DFT results

| Crystal | System | Theory | Remark | Result |
|---|---|---|---|---|
| bare Cu(111) slab | Al atom (bonded to 3 F, and to Cu of the surface) of intact adsorbed AlF3, surface coverage 1.14 nm⁻² | PBEsol ΔSCF on r2SCAN+rVV10 geometries | its lab check passed, but had no case like this; its calibration, in a metal, may not carry over | core-level Al 2p3/2 binding energy (from the Fermi level, calibrated to one measured line) 73.32 eV |
| hydroxylated α-Al2O3(0001), with 15.3 bridging OH per nm² | surface Al atom (bonded to 6 O; 1.2 Å below the surface's top heavy atom; one of 7 alike) | HSE06 ΔSCF on r2SCAN+rVV10 geometries | its calibration, in a metal, may not carry over | core-level Al 2p3/2 binding energy (from the vacuum level, calibrated to one measured line) 77.71 eV |
| bare AlN(10-10) | surface Al atom (bonded to 3 N, and to C of the adsorbate; 0.1 Å above the adsorbate-free surface's top heavy atom; one of 2 alike) beside reacted GaMe3 (split into CH3Ga (on Al and N) and 2 × CH3 (on Al)), coverage 1.08 per nm² | HSE06 ΔSCF on r2SCAN+rVV10 geometries | its lab check passed, but had no case like this; its calibration, in a metal, may not carry over; other products may be lower | core-level Al 2p3/2 binding energy (from the vacuum level of the adsorbate-free surface, calibrated to one measured line) 77.38 eV |
| a-InGaZnO₄ with OH coverage of 6.9 nm⁻² | Al atom (in CH3Al; bonded to C, and to 3 O of the surface) of the adsorbed product of the step O-H* + O-AlMe2* → (O)2AlMe* + CH4 (earlier: AlMe3 monomer binds at O-H and loses Me as CH4), surface coverage 0.86 nm⁻² | HSE06 ΔSCF on r2SCAN+rVV10 geometries | its lab check passed, but had no case like this; one small patch, and a learned potential made the glass; the surface is metastable, as it has a lower form; its calibration, in a metal, may not carry over; the product may have lower forms | core-level Al 2p3/2 binding energy (from the vacuum level of the adsorbate-free surface, calibrated to one measured line) 78.15 eV |
| gaseous triisopropoxoaluminium (Al(OiPr)3) | Al atom (bonded to 3 O), molecule in vacuo | r2SCAN ΔSCF on r2SCAN+rVV10 geometries | its lab check passed, but lacked some of these elements; its calibration, in a metal, may not carry over | core-level Al 2p3/2 binding energy (from the vacuum level, calibrated to one measured line) 79.85 eV |
| bare Ru(0001) slab | Al atom (bonded to 2 C and Cl, and to 3 Ru of the surface) of intact adsorbed AlMe2Cl, surface coverage 0.99 nm⁻² | PBEsol ΔSCF on r2SCAN+rVV10 geometries | its lab check passed, but had no case like this; its calibration, in a metal, may not carry over; at best metastable, as a reacted form is lower | core-level Al 2p3/2 binding energy (from the Fermi level, calibrated to one measured line) 72.81 eV |
| pristine NiAl (110) facet | surface Al atom (bonded to 6 Ni and 4 Al, and to Cl of the adsorbate; level with the adsorbate-free surface's top heavy atom) beside reacted SiMeCl3 (split into CH3Cl2Si (on Ni) and Cl (on Al and Ni)), surface coverage 1.08 nm⁻² | r2SCAN ΔSCF on r2SCAN+rVV10 geometries | its lab check passed, but had no case like this; its calibration, in a metal, may not carry over; other products may be lower | core-level Al 2p3/2 binding energy (from the Fermi level, calibrated to one measured line) 72.93 eV |
| α-cristobalite SiO2(101) with 4.9 single silanols per nm² | Al atom (in AlClH2N; bonded to N and Cl, and to 2 O of the surface) of the adsorbed product of the step O-AlCl2* + NH3 → O-AlCl(NH2)* + HCl (earlier: AlCl3 monomer binds at O-H and loses Cl as HCl), coverage 0.61 per nm² | HSE06 ΔSCF on r2SCAN+rVV10 geometries | its lab check passed, but had no case like this; its calibration, in a metal, may not carry over; the product may have lower forms | core-level Al 2p3/2 binding energy (from the vacuum level of the adsorbate-free surface, calibrated to one measured line) 80.55 eV |